Mg2GaPN4 (space group Pc) | DFT-HSE06 | theoretical band gap: 4.9 eV
hexagonal zinc sulfide | DFT-HSE06 | theoretical band gap: 3.5 eV [observed: band gap 3.91 eV (2H, 2 K, gap at Gamma)]
sodium cyanate (space group Cm, no. 8), spin polarization neglected | DFT-r2SCAN | theoretical band gap: 5.1 eV
MnPd14Sb (space group P4/mmm, no. 123) | DFT-r2SCAN | theoretical band gap: 0.0 eV